Calculated properties

HfZrO4 (P4/mmm) by CHGNet 0.3.0 (machine-learned potential) -> average volume per atom 11 Å3/atom